Calculated properties

formula; symmetry; case; functional; remark; result
CdSnSTe; Cm; at a pressure of 1.5 GPa; hybrid DFT (HSE06); -; theoretical energy band gap 0.00 eV
Bi₃MnFeSb₃O₁₄; R3̄m; -; PET-OMat-S (machine-learned potential); not the ground state; "polycrystalline shear modulus in the Voigt-Reuss-Hill approximation 71.82 GPa; aggregate Young's modulus Y (VRH) 184.7 GPa; single-crystal elastic constant C11 238.6 GPa; single-crystal elastic constant C12 93.16 GPa; single-crystal elastic constant C13 103.6 GPa; single-crystal elastic constant C33 217.8 GPa"